Calculated properties

Compound, Case, Method, Remark, Defect correlation energy U_eff [eV]
substitutional nitrogen impurity (N_O) in an amorphous oxide of Ga and Zn in the atomic ratio 1:5, "on a threefold-coordinated O site with Ga (1.80, 1.82 Å) and Zn (1.96 Å) neighbors in the pristine host", HSE06 (relaxed in HSE06), "a learned potential made the glass; not checked against measurements, and a related check on crystals missed; one site in one model; includes a lasting rearrangement of the glass", 0.98